DFT results

Ta-Rh compound TaRh (space group P4/mmm)
functional: WC
remark: doubtful: it includes the strain energy of another functional's geometry
formation energy: -0.48 eV per atom

NaBaAgGeS4 (space group I-4)
functional: HSE06
volume: 24.5 Å³ per atom

C5FeO5 (space group C2/c), (001) biaxial strain, ε = -1%
functional: HSE06+D3
calculated smallest direct gap: 4.939 eV
energy relative to the unstrained cell: 0.295 meV/atom
mean in-plane stress, positive in tension: -0.135 GPa

Mg2CdSe2Te (space group Cmc2_1)
functional: WC
remark: doubtful: it includes the strain energy of another functional's geometry
formation energy: -0.92 eV per atom

Pd5AuC2 (space group C2)
functional: HSE03
density of states within about 0.2 eV of the Fermi level: 0.260 states/eV per atom

Ti5In2Sn (space group I4/mmm)
functional: PBEsol
density of states within about 0.2 eV of the Fermi level: 1.054 states/eV per atom

ordered MgSe0.5Te0.5 (space group Cm), Cm ordered phase
functional: r²SCAN
mean electron effective mass: 0.23 electron masses

Ge6SiC (space group P3m1), (0001) biaxial strain, ε = -2.4%
functional: PBEsol
volume: 18.9 Å³ per atom